Calculated properties

r²SCAN+rVV10 run on monoclinic P21/c phase of ZrO2 with 6.25% substitutional Mo on the cation sublattice, compensated by vacancies on 3.12% of the same sublattice, fully relaxed Zr29Mo2O64 supercell, one special quasi-random structure finished: effective coordination number of Mo = 4.9, mean bond length of Mo = 1.896 Å, effective coordination number of Zr = 6.7, mean bond length of Zr = 2.139 Å, effective coordination number of O = 3.3, mean bond length of O = 2.118 Å
r²SCAN+rVV10 run on monoclinic P21/c phase of ZrO2 with 12.5% substitutional Mo on the cation sublattice, compensated by vacancies on 6.25% of the same sublattice, fully relaxed Zr26Mo4O64 supercell, one special quasi-random structure finished: effective coordination number of Mo = 4.5, mean bond length of Mo = 1.849 Å, effective coordination number of Zr = 6.5, mean bond length of Zr = 2.133 Å, effective coordination number of O = 2.9, mean bond length of O = 2.074 Å
r²SCAN+rVV10 run on antipolar orthorhombic (Pbca) HfO2 with Mo on 6.25% of the cation sites and charge-compensating vacancies on 3.12% of the cation sites, fully relaxed Hf29Mo2O64 supercell, one special quasi-random structure finished: effective coordination number of Mo = 5.8, mean bond length of Mo = 1.953 Å, effective coordination number of Hf = 6.8, mean bond length of Hf = 2.128 Å, effective coordination number of O = 3.3, mean bond length of O = 2.109 Å